| formula | space group | case | method | remark | result |
|---|---|---|---|---|---|
| ordered Ga0.6Al0.4Sb | C2 | - | DFT-PBEsol | - | lattice constant a 13.71 Å; unit cell dimension b 6.130 Å; length of lattice vector c 9.692 Å; D_calc 5.029 g/cm3; mean nearest-neighbour distance 2.650 Å; angle β between the conventional lattice vectors a and c 135.0 deg |
| Cd5S2Te3 | Imm2 | (100) surface, 4.4 Å film | DFT-PBEsol | - | ionisation energy 5.62 eV |
| Pb2CdO2I2 | C2/m | sheet, 1 layer | rVV10 | - | conduction-band effective mass 0.50 m_e |
| GaAlBAs3 (010) surface | Cm | film thickness 3.8 Å | DFT-HSE06 | - | computed band gap 2.33 eV |
| CrPt6In | P4/mmm | Sn-on-In substitution, 1-in-4 replacement | DFT-PBEsol | - | substitution energy 0.04 eV |
| Mg2V2O7 (magnesium pyrovanadate) | C2/m | (110) surface plane, film thickness 5.0 Å | DFT-HSE06 | - | surface energy 0.50 J m⁻² |
| V4Mo5 | I4/mmm | (110) surface, 19.4 Å film | DFT-r2SCAN | - | density of states within about 0.2 eV of the Fermi energy 0.698 states/eV per atom |
| UPt3 (0001) surface | P63/mmc | film thickness 5.0 Å | DFT-PBEsol | - | surface energy 1.56 J m⁻² |
| ordered Si0.5Ge0.5O2 (010) surface | Cmmm | film thickness 12.3 Å | PBEsol+D3 | - | conduction band minimum below the vacuum level 5.46 eV |
| AlGa4P2As3 | Cm | - | DFT-r2SCAN | - | V/N 21.7 Å³/atom |
| anticotunnite magnesium silicide | - | Sb-on-Si substitution, 1-in-16 replacement | DFT-r2SCAN | - | density of states within about 0.4 eV of the Fermi energy 0.151 states/eV per atom |
| VPd4Cu3 | Pmma | neutral antisite Pd on the vanadium sublattice, 32-atom supercell | DFT-r2SCAN | - | density of states within about 0.4 eV of the Fermi energy 0.578 states/eV per atom; spin polarization near the Fermi level 32.26 %; total spin moment ms of the cell 5.39 Bohr magnetons; maximum local spin moment 1.608 Bohr magnetons |
| ordered K2.5Li0.5Sb | R-3m | - | WC | doubtful | hole effective mass (harmonic mean over directions) 1.119 m_e |
| RbBrCl2 | P63/mmc | - | DD-RSH-CAM | - | computed largest energy gap near the Fermi level 6.170 eV; computed HOMO-LUMO gap 6.170 eV |
| EuHg (110) surface | Pm-3m | film thickness 10.7 Å | DFT-HSE06 | - | net magnetic moment μ 3.69 μB/atom |
| Sc2Ag2Al (110) surface | Cmmm | film thickness 8.4 Å | DFT-r2SCAN | - | mean nearest-neighbour distance 2.780 Å; film thickness measured between the outermost atomic centers 6.955 Å; minimum distance between any two atoms 2.681 Å |